Calculated properties

1. C-doped Σ13 (431)[-111] symmetric tilt grain boundary in bcc Mo, solute coverage of one atom per 1.01 nm²: GGA-PBEsol (remark: the same calculation in r2SCAN missed its lab check) segregation energy from an interstitial site in bulk Mo (negative if bound) (most stable site) -1.77 eV